A neutral Cu vacancy defect (Vac(Cu)) (site 2 of 2) in Cu3Li (No. 139) (lithium-rich, 32 atoms/cell) was studied in r2SCAN meta-GGA, where its E_f equals 0.95 eV.
Within DFT (PBEsol), a neutral Sb-on-In antisite in In2Ga4P3Sb3 (Pmm2) (24-atom cell, from the pure elements) is found to have an E_f of 1.45 eV.
Neutral F in an interstitial position (F(i)) in WTaS2Se2 (No. 156) (24-atom supercell, elemental reference states) was studied in PBE+D3(BJ), where its E_f equals -0.67 eV.
Within DFT (PBE), a neutral Si vacancy defect (Vac(Si)) (site 2 of 5) in TaSi5C6 (No. 156) (48-atom supercell, elemental reference states) is found to have an E_f of 5.38 eV.
Within r2SCAN meta-GGA, a neutral Ge vacancy defect (Vac(Ge)) (site 2 of 2) in ordered Sn0.25Ge0.5Si0.25O2 (No. 44) (36-atom supercell, elemental reference states) is found to have an E_f of 11.59 eV.
A neutral Al vacancy defect (Vac(Al)) in Al2NP (No. 166) (28-atom supercell, elemental reference states) was studied in DFT (PBEsol), where its E_f equals -1.21 eV.
A neutral Cd-on-Se antisite (next to 3 Cd and 1 Zn) in Cd3ZnSe2Te2 (P3m1) (32-atom cell, from the pure elements) was studied in DFT (PBE) (remark: doubtful), where its E_f equals 3.12 eV.
A neutral N vacancy defect (Vac(N)) (next to 6 Sc) in ordered Sc0.75In0.25N (No. 12) (32-atom supercell, elemental reference states) was studied in SevenNet-l3i5 (machine-learned potential), where its E_f equals 3.76 eV.
A neutral Se vacancy defect (Vac(Se)) in ordered NaLiTe0.5Se0.5 (No. 160) (24-atom supercell, elemental reference states) was studied in SevenNet-l3i5 (machine-learned potential), where its E_f equals 2.94 eV.
A neutral Si vacancy defect (Vac(Si)) in ScLuSi2O7 (No. 5) (33-atom supercell, elemental reference states) was studied in DFT (PBE), where its E_f equals 14.96 eV.
A neutral Li antisite on the Zr site (Li(Zr)) in ZrHfYLi (No. 156) (36-atom supercell, elemental reference states) was studied in MACE-MPA-0 (machine-learned potential), where its E_f equals 0.85 eV.
Within MACE-MPA-0 (machine-learned potential), a neutral Sc vacancy defect (Vac(Sc)) in ordered Sc0.5Al0.5N (No. 115) (32-atom supercell, elemental reference states) is found to have an E_f of 7.60 eV.
A neutral Ge antisite on the Si site (Ge(Si)) (site 1 of 2) in ordered Ge0.25Si0.75O2 (No. 65) (24-atom supercell, elemental reference states) was studied in DFT (PBE), where its E_f equals 3.25 eV.
A neutral Sn antisite on the Au site (Sn(Au)) in ε-Sn2Au (tin-rich, 24 atoms/cell) was studied in DFT (PBEsol), where its E_f equals 0.56 eV.
A neutral In vacancy defect (Vac(In)) in AlIn2P3 (No. 164) (24-atom supercell, elemental reference states) was studied in DFT (PBEsol), where its E_f equals 2.14 eV.
A neutral Cu interstitial in GaAl4P5 (Cm) (30-atom cell, from the pure elements) was studied in DFT-LDA (remark: doubtful: it includes the strain energy of another functional's geometry), where its E_f equals 1.61 eV.
Within DFT (PBEsol), a neutral Ge vacancy defect (Vac(Ge)) in GeSi2N4 (No. 11) (28-atom supercell, elemental reference states) is found to have an E_f of 9.43 eV.
Within PBE+D3(BJ), a neutral Ga self-interstitial (Ga(i)) in MgGaInO4 (No. 160) (28-atom supercell, elemental reference states) (remark: doubtful: it includes the strain energy of another functional's geometry) is found to have an E_f of 5.59 eV.
A neutral O self-interstitial (O(i)) in ordered Ba0.5Ca0.5NbO3 (No. 38) (30-atom supercell, elemental reference states) was studied in r2SCAN+rVV10 (remark: doubtful: it includes the strain energy of another functional's geometry), where its E_f equals -2.54 eV.
A neutral Ge vacancy defect (Vac(Ge)) (site 6 of 11) in Ge11C (No. 156) (carbon-rich, 36 atoms/cell) was studied in DFT (PBE), where its E_f equals 1.14 eV.
Within r2SCAN meta-GGA, a neutral Ti vacancy in FeB-type TiSi (Pnma) (32-atom cell, Ti-rich) is found to have an E_f of 3.47 eV.
A neutral Al vacancy defect (Vac(Al)) (site 2 of 5) in Al5Co4Ti3 (No. 6) (24-atom supercell, elemental reference states) was studied in MACE-MPA-0 (machine-learned potential), where its E_f equals 1.81 eV.
A neutral Sb antisite on the Ga site (Sb(Ga)) (next to 3 As and 1 Sb) in GaIn2As2Sb (No. 156) (36-atom supercell, elemental reference states) was studied in DFT-LDA (remark: doubtful: it includes the strain energy of another functional's geometry), where its E_f equals 1.26 eV.
Within DFT (PBE), a neutral N vacancy defect (Vac(N)) (next to 3 Si) in ordered Ge0.5Si2.5N4 (No. 82) (28-atom supercell, elemental reference states) is found to have an E_f of 4.99 eV.
Within PET-OMat-S (machine-learned potential), a neutral Ge antisite on the Si site (Ge(Si)) in ordered Ge1.5Si1.5N4 (No. 174) (28-atom supercell, elemental reference states) is found to have an E_f of 2.50 eV.
A neutral Cl vacancy in Cs2PdCl4 (P4/mmm) (28-atom cell, from the pure elements) was studied in DFT (PBEsol), where its E_f equals 2.51 eV.
Within DFT (PBEsol), a neutral N vacancy (next to 3 Ge and 1 Mg) in MgGeN2 (P3m1) (36-atom cell, from the pure elements) is found to have an E_f of 2.63 eV.
Within optB86b-vdW, a neutral Pt self-interstitial (Pt(i)) in PtS2 (No. 164) (sulfur-rich, 27 atoms/cell) (remark: doubtful: it includes the strain energy of another functional's geometry) is found to have an E_f of 4.55 eV.
A neutral Ni antisite on the Al site (Ni(Al)) in Al4Ni3Co (No. 229) (32-atom supercell, elemental reference states) was studied in SevenNet-0 (machine-learned potential), where its E_f equals 0.87 eV.
Within PET-OMat-S (machine-learned potential), a neutral N vacancy defect (Vac(N)) in wurtzite AlN (No. 186) (nitrogen-rich, 48 atoms/cell) is found to have an E_f of 4.48 eV.
A neutral Si vacancy (next to 3 Co, 1 Ni and 6 Si) in Co2NiSi6 (P-3m1) (36-atom cell, from the pure elements) was studied in SevenNet-l3i5 (machine-learned potential), where its E_f equals 1.68 eV.
A neutral W vacancy defect (Vac(W)) (site 2 of 2) in WN (No. 194) (nitrogen-rich, 32 atoms/cell) was studied in DFT (PBEsol), where its E_f equals -2.09 eV.